According to r2SCAN+rVV10, the (010) SrS3 surface (Aea2) has a surface energy of 0.44 J/m².
According to BSE on r2SCAN, Y4MgS7 (Cm) has a S K-edge linear dichroism of 0.08 Mb and a BSE core-exciton binding energy of the first S K-edge peak of -3.3 eV.